Calculated properties

formula	symmetry	system	method	remark	result
YAlGa	P-6m2	-	PBEsol	doubtful: it relaxed to a cell whose proportions differ from the given one's by over 8%	lowest zone-center optical phonon frequency (negative if imaginary) 91.55 cm⁻¹; 300 K lattice-scattering resistivity in the basal plane 26.70 micro-ohm cm; phonon-limited resistivity along the c axis at 300 K 26.52 micro-ohm cm; e-ph coupling constant 0.432; electronic MFP λe (T = 300 K) 6.666 nm
Ba2Al7Sn	P-4m2	-	PBEsol	-	lowest zone-center optical phonon frequency (negative if imaginary) 64.49 cm⁻¹; 300 K lattice-scattering resistivity in the basal plane 13.79 micro-ohm cm; phonon-limited resistivity along the c axis at 300 K 101.4 micro-ohm cm; e-ph coupling constant 0.318; electronic MFP λe (T = 300 K) 11.58 nm
Mo3Co3Al2	R32	-	HSE06	-	lowest zone-center optical phonon frequency (negative if imaginary) 68.50 cm⁻¹
Mg3ZnS4	P-43m	-	PBEsol	-	lowest zone-center optical phonon frequency (negative if imaginary) 102.6 cm⁻¹; orientationally averaged electronic relative permittivity εr,∞ 4.577; polarization-averaged long-wavelength refractive index 2.139; double refraction (ne − no) 0.000
Ta2RuRh	Fm-3m	-	PBEsol	-	lowest zone-center optical phonon frequency (negative if imaginary) -65.22 cm⁻¹
Au2AgIn2Sn	P-4m2	-2.25% biaxial strain in the (001) plane, other dimensions held	PET-OMAD-S (machine-learned potential)	-	lowest zone-center optical phonon frequency (negative if imaginary) 38.55 cm⁻¹
fluorite-type SrCl2	Fm-3m	-2.4% uniaxial strain along [110], other dimensions held	rVV10	-	lowest zone-center optical phonon frequency (negative if imaginary) 147.7 cm⁻¹
V4W	R-3m	-	PET-MAD-S 1.6 (machine-learned potential)	-	lowest zone-center optical phonon frequency (negative if imaginary) 155.6 cm⁻¹
N	P63/mmc	at 1.5 GPa	r²SCAN+D3(BJ)	-	lowest zone-center optical phonon frequency (negative if imaginary) -65.33 cm⁻¹
MgHgSn2P4	I-4	+0.8% uniaxial strain along [001]	r²SCAN	-	lowest zone-center optical phonon frequency (negative if imaginary) 52.75 cm⁻¹
SnC	R3m	-	PBEsol	-	lowest zone-center optical phonon frequency (negative if imaginary) 49.90 cm⁻¹
IrB	P-6m2	-	HSE06	-	lowest zone-center optical phonon frequency (negative if imaginary) 404.5 cm⁻¹